Computed values

## LaSnSbSe6 (P312, #149)
DFT (r2SCAN) results
calculated smallest direct gap: 0.409 eV

## Ga4Si (I4/m, #87)
DFT-LDA results
volume: 16.9 Å³/atom

## TaWZr2C4 (P2/m, #10)
DFT (PBEsol) results
formation energy: -0.68 eV/atom

## AlSiS3 (P-31m, #162)
AM05 results
calculated band gap: 1.74 eV